First-principles data

[PET-OMat-S (machine-learned potential)] CdSnAs2 [No. 115], (001)-plane biaxial strain: -1.2%: V/N = 29.3 A^3/atom
[DFT (PBEsol)] V2Pt [No. 69]: V/N = 13.7 A^3/atom
[r2SCAN meta-GGA] ordered Ga0.5Al0.5N [No. 166]: V/N = 8.8 A^3/atom
[AM05] NbPdS2 [R-3m]: V/N = 17.1 A^3/atom
[r2SCAN meta-GGA] ordered YTiSi0.75Ge0.25 [No. 107]: V/N = 20.7 A^3/atom
[MACE-MPA-0 (machine-learned potential)] NbRu2RhAl2 [No. 10]: V/N = 14.5 A^3/atom
[DFT (PBEsol)] Mg5S4Te [I-4m2]: V/N = 24.4 A^3/atom
[r2SCAN meta-GGA] CaScCu2Si2 [No. 164]: V/N = 17.6 A^3/atom